DFT results

Within r2SCAN+rVV10, SiCl2 adsorbed on amorphous Al2O3 with 7.2 OH per nm² (coverage 0.90 per nm², intact) (remark: one small patch, and a learned potential made the glass; the surface is metastable, as it has a lower form; at best metastable, as a reacted form is lower in r2SCAN+rVV10; a bond of the surface opens) is found to have a net charge of the adsorbed species by Bader partitioning of 0.04 e and a change in vacuum level on adsorption of 0.78 eV.
tetragonal LaRu₄B₄ in P4₂/n, no. 86 (crystal structure from r2SCAN) was studied in LAK + Boltzmann transport with a constant mean free path (remark: not checked against measurements), where its [ρ(B) − ρ(0)]/ρ(0) (orbital, B ⊥ J, mean of three axes, Bλ = 100 T nm) equals 2.1 %, its [ρ(B) − ρ(0)]/ρ(0) (orbital, B ⊥ J, mean of three axes, Bλ = 1000 T nm) equals 49 %, its orbital magnetoresistance with field parallel to current (average of three axes, B times mean free path = 100 T nm) equals 0.93 % and its orbital magnetoresistance with field parallel to current (average of three axes, B times mean free path = 1000 T nm) equals 17 %.